Computed values

Crystal; Space group; Case; Method; Remark; Result
C; Fd-3m; N on C's site next to Si on C's site, charge -1, Cs symmetry; RPBE at r2SCAN's lattice; -; "average N–C bond length over 2 bonds to the defect N 1.381 Å; d(Si–N) at the defect 1.625 Å"
free-standing (001) slab of antipolar orthorhombic (Pbca) ZrO2 with 6 cation layers; -; indices referred to a 10.1 × 5.3 × 5.1 Å cell, clean surfaces, 2 Gd substituting for Zr and 1 O vacancy per 53 Å² surface cell, dopants in the top cation layer; r2SCAN on r2SCAN+rVV10 geometries; "not checked against measurements; includes a lasting rearrangement of the host"; "E_sol (from bixbyite Gd2O3, releasing m-ZrO2) -0.311 eV per Gd; dopant-induced shift in the vacuum-level step ΔE_vac (dopant side minus far side) -0.08 eV"
isolated slab with 8 metal-atom layers built from bulk P42/nmc ZrO2 in the (100) orientation; -; clean (2×1) slab, indexed to a 3.6 Å × 3.6 Å × 5.2 Å cell; r2SCAN+rVV10; "not checked against measurements; it may have no barrier to the lower form; only metastable"; cation sublattice layer spacing L7–L8 (L1 at the face with the higher vacuum level E_vac) 1.506 Å
Ge at the Cu(111)/α-quartz SiO2(0001) coincidence interface with O-terminated SiO2; -; most open Cu site, solute density 1/0.66 nm⁻², coincidence cell 4:1, twist 0°, ε(SiO2) = 2.8%, 2.8%; DFT (r2SCAN); "not checked against measurements; an idealized interface, with no sites tried inside the SiO2"; E_seg relative to a substitutional site in bulk Cu (negative if bound) -0.30 eV
bare, unpassivated (001) surface of the monoclinic polymorph of HfO2; -; "surface Hf atom (bonded to 5 O, and to O and F of the adsorbate; 1.2 Å below the adsorbate-free surface's top heavy atom) beside reacted hexafluoroacetylacetone (enol) (split into C5HF6O2 (on Hf and O) and H (on O)), coverage 0.95 × 10¹⁴ cm⁻²"; r2SCAN ΔSCF on r2SCAN+rVV10 geometries; "its lab check passed, but had no case like this; the surface is metastable, as it has a lower form; its calibration, in a metal, may not carry over; other products may be lower; less sure for a transition metal in a compound"; EB(Hf 4f7/2) (adsorbate-free surface E_vac = 0, calibrated to one experimental line) 22.18 eV
dissociation of adsorbed AlF2I into AlF2* and I* on Al-terminated ZrAl3(110) (D0₂₃ structure); -; -; harmonic transition-state theory on rev-vdW-DF2; this method missed its lab check on barriers; "log10 k_fwd (s⁻¹) at 200 °C 11.9; log10 k_fwd (s⁻¹) at 300 °C 12.1; log10 k_fwd (s⁻¹) at 400 °C 12.2; log10 of the reverse rate constant in s⁻¹ at 300 °C, per site at unit coverages 11.3; log10 of the reaction probability per gas-surface collision at 300 °C 0.0"
interstitial O near the interface of amorphous Al2O3 on amorphous InGaZnO4; -; 5.0 Å into the amorphous Al2O3 from interface 2, bonded to 1 O at charge +2, bonded to 3 Al at charge -2; hybrid DFT (HSE06); "one site in one model; a metastable level; the glass itself may hold the carrier; its depth differs with its charge; this method missed its lab check; includes rebonding"; ΔQ between the relaxed geometries of charge states +1 and 0 15.7 amu^½ Å
2H-MoS2; P63/mmc; complex of O substituting for S and a Mo-site vacancy, 2H, exp. lattice, Q = -2, C1 point symmetry; hybrid DFT (HSE06); the structure may be metastable in r2SCAN; shortest O–Mo bond length at the defect 1.887 Å
orthorhombic MoN; Pnma; Rh impurity, element-rich limits at μi = μi(pure element) or where a vacancy formation energy reaches zero, other compounds neglected; RPBE on r2SCAN geometries; "the same calculation in r2SCAN missed its lab check; the perfect host can distort, which makes this less sure; this route is in doubt"; "activation energy for Mo-vacancy-mediated diffusion at equilibrium under Mo-rich conditions, referenced to the most stable site 2.80 eV; activation energy for Mo-vacancy-mediated diffusion at equilibrium under N-rich conditions, referenced to the most stable site 2.36 eV"
amorphous In-Ga-Zn oxide (In:Ga:Zn = 2:1:3); -; "Zn atom (bonded to 4 O; 2.08 Å from the defect) at an O vacancy (charge 0; the missing O was bonded to 1 Ga and 2 Zn; nearest metals Ga at 1.4 Å, Zn at 1.5 Å, Zn at 2.1 Å, Zn at 3.1 Å and In at 3.5 Å)"; HSE06 on r2SCAN geometries; "such values missed their lab check; a learned potential made the glass"; QCC C_Q for Zn-67 14.9 MHz
product complex of the gas-phase protolysis MoHCp(CO)3 + HI → MoHI(CO)3 + CpH; -; multiplicity: singlet; PBE0-D3(BJ)//ωB97X-D3(BJ); not checked against measurements; H − H(separated reactants) at 298 K 22.8 kJ/mol
SiC; P63mc; (10-14) surface, 4H polytype, 16.5 Å slab, relaxed in the 1×1 cell, cut between atomic planes 0.16 Å apart, with Si outermost on one side and C on the other, on the side cut with C outermost, for the Si atom 0.67 Å below the outermost atom; DFT (r2SCAN); may depend on the slab's thickness; "outward displacement from the ideal bulk position -0.04 Å; in-plane displacement from the bulk position 0.24 Å; QTAIM atomic charge 2.72 e; closest Si-C contact 1.854 Å; on-site magnetic moment m 0.00 μB"
reaction Ti(CH3)2(Cp)* → Ti(CH3)(Cp)* + CH3* on Si/Ti-terminated C54-TiSi2(131) (axes a < b < c); -; -; harmonic transition-state theory on rev-vdW-DF2; this method missed its lab check on barriers; "log10 k_fwd (s⁻¹) at 200 °C 12.5; log10 k_fwd (s⁻¹) at 300 °C 12.6; log10 k_fwd (s⁻¹) at 400 °C 12.6; log10 of the reverse rate constant in s⁻¹ at 300 °C, per site at unit coverages 8.2"
monoclinic ordered Sc0.125Al0.875N; Cm; vanadium substituting for Sc, atomically ordered alloy, each species in equilibrium with its pure elemental phase; rev-vdW-DF2 with HSE06 band edges; not checked against measurements; "defect formation energy with EF halfway between the VBM and CBM 1.87 eV; energetically most favorable charge state, Fermi level halfway between VBM and CBM 1 e"
amorphous oxide with a metal composition of In:Ga:Zn = 1:2:1; -; "In atom (neighbours O at 2.07, 2.14, 2.14, 2.17, 2.23 and 2.57 Å; nearest metal Ga at 2.94 Å; 5.16 Å from the defect) at an O vacancy holding one H (charge 0; as H on metal; the missing O was bonded to 1 In, 1 Ga and 1 Zn; nearest metals Ga at 1.8 Å, Zn at 2.2 Å, In at 2.5 Å, Zn at 3.2 Å and Ga at 3.2 Å)"; DFT (r2SCAN); "a learned potential made the glass; this form is never the stable one in HSE06"; "s-projected atomic spin population (PAW sphere) 0.003 electrons; p contribution to the atom's net spin in its projector augmented-wave (PAW) sphere 0.001 electrons; d spin density integrated over the atom's PAW sphere 0.000 electrons"
Co(0001) (clean surface); -; "surface Co atom (bonded to 9 Co, and to C and O of the adsorbate; level with the adsorbate-free surface's top heavy atom; one of 3 alike) beside intact adsorbed tricarbonyl(1,3-cyclohexadiene)ruthenium, coverage 1.19 × 10¹⁴ cm⁻²"; RPBE ΔSCF on r2SCAN+rVV10 geometries; "its lab check passed, but had no case like this; about the mean of a spin-split line"; Co 2p3/2 binding energy shift relative to the substrate peak -0.11 eV
zinc-blende ZnS; -; Ti substituting for Zn; G0W0 from r2SCAN + r2SCAN relaxation energies; "less sure for a partly filled d or f shell; the host's gap may be too narrow; not converged with the cell's size; not checked against measurements"; (2+/+) defect level above the top of the valence band 1.22 eV
a-InGaZnO4 terminated by OH at an areal density of 6.9 nm⁻²; -; "band of the O-H stretch of weakly hydrogen-bonded OH bonded to Ga and In (one mode per cell) at the reacting site before the step O-Si(SiCl3)Cl2* + H2O → O-Si(SiCl3)Cl(OH)* + HCl (earlier: Si2Cl6 binds at O-H and loses Cl as HCl; SiCl3 = trichlorosilyl), simulation cell of 1.2 nm²"; rev-vdW-DF2; "not checked against measurements; one small patch, and a learned potential made the glass"; out-of-plane IR intensity per cell 47 km/mol
Si4O5N2 on (001)-oriented Si; -; "O atom (bonded to 3 Si at 1.73 to 1.80 Å; 0.2 Å from the defect's centre; 2.0 Å into the amorphous Si4O5N2 from the interface) at an N vacancy (charge +1; 1.9 Å into the amorphous Si4O5N2 from the interface) in a stack"; HSE06 ΔSCF; "atoms' shifts narrowly missed their lab check; one small model of the interface; atoms move off their sites"; EB − ⟨EB⟩ for O 1s (average taken inside the amorphous Si4O5N2 without the defect) 1.60 eV
wurtzite (B4) ZnO with a bare (10-10) surface; -; C atom (bonded to 2 H, C and S) of intact adsorbed EtSH, coverage 0.75 × 10¹⁴ cm⁻²; PBEsol ΔSCF on r2SCAN+rVV10 geometries; "its lab check passed, but had no case like this; at best metastable, as a reacted form is lower"; EB(C 1s) (adsorbate-free surface E_vac = 0, calibrated to one experimental line) 291.18 eV
amorphous Ga-Zn mixed oxide with a molar Ga-to-Zn ratio of 1:1; -; O atom (bonded to 3 Ga at 1.87 to 1.89 Å), defect-free, melt-quenched sample 6; DFT (r2SCAN); "such values missed their lab check; a learned potential made the glass"; "electric quadrupole coupling constant C_Q of the O-17 nucleus 5.33 MHz; η (EFG) 0.53"
substitutional P at a site 0.3 Å below the Ru(10-11) surface; -; -; BEEF-vdW on rescaled rev-vdW-DF2 geometries; the same calculation in rev-vdW-DF2 missed its lab check on pure metals; "E_subst for P replacing Ru, with μ(P) = E(PH3, gas) − (3/2)E(H2, gas) and μ(Ru) = E(solid Ru) per atom -1.50 eV; segregation energy relative to the equivalent site 4.4 Å below the surface (negative if this site is favored) -1.81 eV"
wurtzite BeO; -; Li substituting for Be, total magnetic moment 2 μB for q = +1 and 1 μB for q = 0; DFT (r2SCAN); "one charge would lose its carrier to a band; depends on the cell's size; from an extrapolated curve; such barriers missed their lab check, and real ones can be far lower"; hole capture barrier from Marcus theory (initial charge state 0) 0.20 eV
the reactant complex of the gas-phase ligand exchange Al(CH3)2Cl + SiCl(CH3)3 → Al(CH3)Cl2 + Si(CH3)4; -; singlet; r2SCAN-D4//ωB97X-D3(BJ); not checked against measurements; H − H(separated reactants) at 298 K -46.8 kJ/mol
amorphous Ga-Zn mixed oxide with a molar Ga-to-Zn ratio of 2:1; -; O atom (bonded to 3 Ga at 1.84 to 1.90 Å), defect-free, melt-quenched sample 7; HSE06 on r2SCAN geometries; "such values missed their lab check; a learned potential made the glass"; electric quadrupole coupling constant C_Q of the O-17 nucleus 5.30 MHz
Al2O3 (amorphous, 7.2 surface OH per nm²); -; "N atom (in a molecule with no bond to the surface; bonded to 3 Si) of intact adsorbed trisilylamine, coverage 0.90 × 10¹⁴ cm⁻²"; r2SCAN+rVV10; "one small patch, and a learned potential made the glass; the surface is metastable, as it has a lower form"; "smallest bonded N–Si distance 1.73 Å; longest N–Si bond 1.74 Å; height above the topmost non-hydrogen atom of the adsorbate-free surface 0.7 Å"
Mo(C6H6)2/CH3OH process for Mo, Mo(C6H6)2(g) + 9 CH3OH(g) → Mo(s) + 9 CO(g) + 12 CH4(g); -; -; rev-vdW-DF2; this method missed its lab check, putting depositions too far uphill; "electronic energy change of the reaction, ΔE 0.01 eV; ΔG at 200 °C with each gas at 1 bar -8.67 eV; ΔG at 300 °C with each gas at 1 bar -10.22 eV; ΔG at 400 °C with each gas at 1 bar -11.76 eV"
zinc-blende GaAs; F-43m; interstitial Ni, in its lowest form at each charge; DD-r2SCAN; -; "lowest principal value of the defect elastic dipole, q = +1, Fermi energy at the valence-band maximum (expansion positive) 1.5 eV; elastic dipole P_mid (intermediate eigenvalue, positive for outward expansion of the crystal), charge +1, EF = VBM 4.2 eV; P1 in the +1 charge state for EF = Ev (elastic dipole principal values ordered P1 ≥ P2 ≥ P3, positive for dilatation of the crystal) 4.2 eV"
tetragonal Pt2Si; I4/mmm; unsupported (112) film with a thickness of 1.22 nm, made, conduction along [1-10] at 300 K, 6 atomic planes thick; PBEsol on rescaled r2SCAN geometries; not checked against measurements; "conductance per unit width in the ballistic limit (Fermi energy shifted by -0.2 eV) 7.24 G₀/nm; conductance per unit width in the ballistic limit (Fermi energy shifted by -0.1 eV) 7.19 G₀/nm; conductance per unit width in the ballistic limit (Fermi energy shifted by +0.1 eV) 6.12 G₀/nm; conductance per unit width in the ballistic limit (Fermi energy shifted by +0.2 eV) 6.58 G₀/nm"
As on Ga's site with added H near the interface of Al2O3 on cation-terminated In0.5Ga0.5As(001); -; In0.5Ga0.5As side, 3.1 Å from interface 1, i.e. the upper (001) face of In0.5Ga0.5As with cation termination meeting Al2O3; hybrid DFT (HSE06); "one site in one model; shallow levels aren't counted; the passivant doesn't stay bonded at the defect"; stable charge state for EF from EV to EC in In0.5Ga0.5As 1 e
solid Cu4Ni2(dmae)4(acac)2(OH)2Cl4; -; crystalline molecular solid, P21/c symmetry, primitive-cell Z = 2; rev-vdW-DF2; "this method missed its lab check on differences between like compounds; the crystal's electronic state is unsure; this functional's sublimation energies depend on the pseudopotentials"; "static energy of sublimation ΔE_sub, phonons and molecular vibrations excluded 243.8 kJ/mol; enthalpy of sublimation at 298 K, estimated as the static sublimation energy minus 2RT 238.9 kJ/mol; energy required to separate the crystal into isolated molecules frozen at their crystal geometry 265.6 kJ/mol; conformational energy change from the in-crystal to the relaxed gas-phase geometry -21.8 kJ/mol"
TaCl5 on Si-terminated TaSi2(10-12) with 6.5 I atoms per nm² preadsorbed; -; A = 1.53 nm²; rev-vdW-DF2; "the surface itself rearranges; an adsorbed state may be short-lived; the search may have missed a lower arrangement of the layer"; maximum Ta-Cl bond length within the adsorbate 2.34 Å